## Zn4S2SeTe in #6
WC results
hole effective mass (harmonic mean over directions): 0.295 m_e

## ZnHgSe2 in #8, [001] axis strained uniaxially by +1%
r²SCAN results
distance from selenium to the furthest atom in its first coordination sphere: 2.678 Å
average transverse strain: -0.338 %

## Co3Cu2Ge in Cmmm
MACE-MPA-0 (machine-learned potential) results
remark: without LO-TO splitting
highest phonon wavenumber at q = 0 (without LO–TO splitting): 257 1/cm

## In3Ga3Sb2As2P2 in #8
r²SCAN results
remark: doubtful: the gap is so narrow that the bands may be inverted
me*: 0.04 m_e

## AgZn2AlS2O2 in #42
r²SCAN results
crystal density: 4.739 g/cc
avg. NN distance rNN: 2.042 Å
a: 7.200 Å
lattice constant b: 7.562 Å
cell length c: 9.312 Å
average distance d_avg from S to the 4 nearest atoms: 2.340 Å

## Ca2MgH6 in P-3m1
PET-OMAD-S (machine-learned potential) results
polycrystalline shear modulus in the Voigt-Reuss-Hill approximation: 38.55 GPa
VRH-averaged elastic modulus E: 92.43 GPa
elastic modulus C11: 90.35 GPa
elastic modulus C12: 22.52 GPa
elastic modulus C13: 32.91 GPa
elastic modulus C33: 106.7 GPa

## Mn7Al2 in #164
OFR2 results
remark: doubtful
net magnetic moment μ: 0.28 μB/atom

## half-Heusler TiPtGe, [001] axis strained uniaxially by +1%
WC results
lowest q = 0 optical phonon frequency ν_opt (minus sign if imaginary): 190.8 1/cm